Computed values

At the r2SCAN+rVV10 level, polar orthorhombic Hf0.5Zr0.5O2 (space group 29) with cation-site Cr at 12.5% and compensating O vacancies on 3.12% of the O sublattice (stress-free, one quasi-random Hf14Zr14Cr4O62 cell) shows an effective coordination number of chromium of 5.3.

At the PBEsol on r2SCAN geometries level, Sb interstitial in hydrogenated amorphous silicon (a-Si:H, 10 at.% H) (charge +1, mean over cells) (remark: not checked against measurements; a learned potential made the glass; charge or spin leaves the guest in some cells; a saddle is unconfirmed; a lower path may be missing; the glass settles at the lowest site, which raises the barrier) shows a barrier to diffuse 10 Å from its lowest-energy site of 2.56 eV.

According to r2SCAN + T-matrix and Boltzmann transport, the point defect C_In in zinc-blende InP (charge -1, C relaxed off the site, no free-carrier scattering, 1e20 defects/cm³) (remark: this method missed its lab check on dopants that give free carriers; the defect's scattering is probably a little low; rough, as its electronic state depends on the k-points) has a lattice thermal conductivity κ_L at 300 K including only the force-constant perturbation of the defect of 19.8 W m⁻¹ K⁻¹.

At the HSE06+rVV10 on r2SCAN+rVV10 geometries level, one niobium atom on an unsupported 1T-phase TiS2 monolayer with one sulfur vacancy on the upper side (remark: the same calculation in r2SCAN+rVV10 missed its lab check; a lower state that displaces an atom of the sheet isn't counted; a site away from the opening is lower) shows an adsorption energy at the most stable site, relative to the isolated atom (positive = bound) of 5.38 eV and an energy of the lowest-energy site referenced to the adatom on the pristine sheet of 0.03 eV.